compound & symmetry & case & functional & result \\
\hline
beta-arsenic telluride & - & substitutional Au on the Te site (3-fold site), substituted fraction x = 1/21 & optB88-vdW & theoretical electronic gap between occupied and empty levels 0.000 eV \\
FLiO$_{4}$SiSr$_{2}$ & P2$_{1}$/m & Pt$_\text{Li}$, 1-in-4 replacement & r2SCAN & theoretical electronic gap between occupied and empty levels 1.543 eV \\
ordered Hf$_{0.6}$Ti$_{0.4}$Se$_{1.6}$Te$_{0.4}$ & - & S$_\text{Se}$ (site 1 of 8) in a sheet, 1-in-16 replacement & HSE12s & theoretical electronic gap between occupied and empty levels 0.189 eV \\
TlGeVCl6 & P312 & neutral H interstitial, 27-atom cell & LC-ωPBE & theoretical electronic gap between occupied and empty levels 5.768 eV; total spin moment per cell 7 μ_B; max. atomic spin moment m$_{s}$ 2.565 μ_B \\